DFT results

Within DFT-r2SCAN, a (110)-oriented FeCoNi<sub>3</sub> surface (Cmcm) (t<sub>film</sub> = 13.8 Å) is found to have a magnetization M of 1.40 μB per atom.